terminal O atom attached to only one Hf near the a-HfO2/monolayer WSe2 heterointerface, 1.3 Å into the amorphous HfO2 from interface 1 | HISS (remark: one site in one model; a metastable level in HSE06; includes a wider rearrangement of the stack; the same calculation in HSE06 missed its lab check) | transition level above valence band of monolayer WSe2 (+1/0): 0.29 eV